Computed values

NiBi2 in C2/m, -0.8% biaxial strain in the (001) plane; GGA-PBE; lattice constant a 12.96 Å; lattice constant b 4.072 Å; lattice constant c 5.594 Å; density 10.91 g/cm³; mean distance to the nearest neighbour 2.704 Å; shortest distance from Ni to its first shell of neighbours 2.621 Å
YFe<sub>9</sub>Sn<sub>4</sub> in I4/mcm; GGA-PBE; lattice constant a 8.563 Å; lattice constant c 12.21 Å
Al2AsPO8 in P222, -0.8% biaxial strain in the (100) plane; PBE+D3(BJ); lattice constant a 4.804 Å; lattice constant b 5.012 Å; lattice constant c 7.181 Å; density 2.765 g/cm³; mean distance to the nearest neighbour 1.682 Å; shortest distance from P to its first shell of neighbours 1.571 Å
GdYTe2 in P-6m2, +1.2% biaxial strain in the (11-20) plane; GGA-PBEsol; lattice constant a 4.087 Å; lattice constant c 8.153 Å; density 7.137 g/cm³; mean distance to the nearest neighbour 3.097 Å; shortest distance from Te to its first shell of neighbours 3.089 Å; longest distance from Te to its first shell of neighbours 3.131 Å